DFT results

a-SiO₂ with a surface OH coverage of 4.1 per nm², reaction O-H* + Ru(tmm)(CO)3 → O-Ru(CO)3(tmm·H)* (Ru(tmm)(CO)3 = tricarbonyl(trimethylenemethane)ruthenium) at a full inhibitor layer of butyl(dimethylamino)dimethylsilane (bound by SiMe2(nBu)(NMe2) + H* → SiC6H15* + C2H7N; 2.1 per nm²), A = 1.45 nm² per cell / ωB97M-V//r²SCAN+rVV10 (remark: not checked against measurements; one patch of a glass that a learned potential made; the slab has a lower form) / ΔE, separated reactants → adsorbed products: -0.06 eV
amorphous phase of In-Ga-Zn-O with 4:2:3 cation stoichiometry, Zn atom (bonded to 4 O at 1.95 to 2.04 Å), pristine structure from quench run 5 / LAK on r²SCAN geometries (remark: such values missed their lab check; a learned potential made the glass) / C_Q(⁶⁷Zn): 16.5 MHz
4H-SiC, B dopant on a C site paired with an interstitial O atom, 4H polytype, charge +2, spin 1/2, on the quasi-cubic site of C, about Cs symmetry, nucleus: Si with 3 C at 1.84 to 1.86 Å and 1 B at 1.96 Å, 1.96 Å from the atom with the most spin, mean of 2 alike / PBEsol on HSE06 geometries / site spin magnetisation (Voronoi-cell integration): 0.075 electrons
reaction Ru(C2H5)Cp(CO)2* + O* → Ru(CH3CH)Cp(CO)2* + OH* on Ru(0001) precovered with 5.0 O per nm², in-plane cell area 1.59 nm² / optB88-vdW//rev-vdW-DF2 (remark: the same calculation in rev-vdW-DF2 missed its lab check on clean surfaces' barriers) / ΔE‡ from the separately adsorbed reactants: 1.21 eV
amorphous phase of In-Ga-Zn-O with 1:1:2 cation stoichiometry, O atom (neighbours Ga at 1.81 Å (which has 3 O), Zn at 1.99 Å (4 O), Zn at 2.11 Å (4 O), In at 2.30 Å (6 O); 3.06 Å from the defect) at an O vacancy (charge +1; the missing O was bonded to 1 In and 2 Ga; nearest metals Ga at 1.8 Å, Ga at 1.8 Å, In at 2.3 Å, Zn at 3.1 Å and Ga at 3.4 Å) / LAK on r²SCAN geometries (remark: a learned potential made the glass; this form is never the stable one in HSE06) / s-channel spin population in the atom's projector augmented-wave sphere: 0.003 electrons / p-projected spin density integrated over the atomic PAW sphere: 0.048 electrons
YAl3N4 (space group Cm), B on Al's site, an ordered alloy, on the 2a site with 4 N neighbours at a mean 1.92 Å / r²SCAN (remark: this charge state isn't settled) / local magnetic moment on the B atom in charge state +3, within its PAW sphere: -0.02 μ_B
gas-phase dissociative ionization e⁻ + InH2(NEtMe) → InH2⁺ + NEtMe + 2 e⁻ / r²SCAN-D4//ωB97X-D3(BJ) (remark: not checked against measurements) / 0 K thermochemical limit for the reaction: 9.24 eV
gas-phase reaction Mg(OiPr)2 + H2O → Mg(OH)(OiPr) + iPrOH / r²SCAN-D4//PBE0-D3(BJ) (remark: not checked against measurements; the saddle lies below the separated products; the reactants first form a complex; the barrier from the reactants' complex may be much higher) / enthalpy of activation at 298 K (one step, relative to separated reactants): -93.8 kJ/mol